Calculated properties

L10 CoPt [P4/mmm], Pt 4f core level, reference: platinum, in space group 225 by r2SCAN => binding energy relative to the Fermi level 71.68 eV, core-level binding energy shift 0.61 eV, initial-state contribution to the core-level shift 0.15 eV, screening contribution to ΔE_B 0.46 eV
Ge4Te3Se [R3m], Ge 3d5/2 core level by HSE06 => binding energy below the valence band edge 29.43 eV
CaMg6NiO8 [P4/mmm, tetragonal], temperature: 600 K by r2SCAN+U => phonon thermal conductivity in the a direction inside one 100 nm grain 5.4 W/mK, b-axis κ_ph within one 100 nm crystallite 5.4 W/mK, c-axis κ_ph within one 100 nm crystallite 4.3 W/mK
ZnBeSi2N4 [I-4] by r2SCAN => low-frequency dielectric constant 9
O3PtSe [P2_1/m, monoclinic], positive charge carriers (holes) by r2SCAN + SOC => thermopower S with 1e+18 carriers/cm³ at 900 K 814 μV K⁻¹, thermopower S with 1e+19 carriers/cm³ at 900 K 615 μV K⁻¹, thermopower S with 1e+20 carriers/cm³ at 900 K 417 μV K⁻¹, thermopower S with 1e+21 carriers/cm³ at 900 K 221 μV K⁻¹
GeO6SrW [P312, trigonal], temperature: 300 K by r2SCAN => median free path of the heat carriers 19 nm, median group speed of heat-conducting phonon modes 2.6 km/s, median τ of heat-carrying phonons 7.5 ps
Al2GeO5 [Cmcm], electrons by HSE06 + SOC => thermopower S with 1e+18 carriers/cm³ at 900 K -536 μV K⁻¹, thermopower S with 1e+19 carriers/cm³ at 900 K -339 μV K⁻¹, thermopower S with 1e+20 carriers/cm³ at 900 K -158 μV K⁻¹
O4SbSm [P2_1/c, monoclinic] by r2SCAN => high-frequency dielectric constant ε_∞ 4.11, vibrational part of the static dielectric constant 10.6, n 2.03, linear birefringence 0.056, sub-gap reflectivity R 0.115, electronic polarizability volume 9.46 Å³ per formula unit